DFT results

Formula & System & Theory & Remark & Result \\
\hline
low-cristobalite SiO2(101) (single-silanol coverage: 4.9 nm⁻²) & band of the antisymmetric C-H stretch of CH2 bonded to C and O (one mode per cell) at the reacting site after the step O-H* + SiMe3(OEt) → O-SiMe2(OEt)* + CH4, 1.6 nm² surface cell & DFT (PBEsol) & the product may have lower forms & average bond length for the stretching mode 1.107 Å \\
Si(001)-(2×1) slab with the remaining surface sites passivated by hydrogen & band of the Ge-B stretch of BH2 bonded to Ge and Si (mixed with the wag of BH2 bonded to Ge and Si; bend of SiH bonded to B and two Si; the higher in wavenumber of 2 such; one mode per cell) at the reacting site after the step BH3(g) → BH2* + H* (at the two atoms of one dimer (bare Si and bare Ge)), 2.4 nm² surface cell & r2SCAN+rVV10 & other bonds also changed, which the equation doesn't show; the product may have lower forms & average bond length for the stretching mode 1.990 Å; Cartesian IFC between the bonded atoms in the bond direction 11.2 eV/Å²; proportion of the band due to the named motion 42 % \\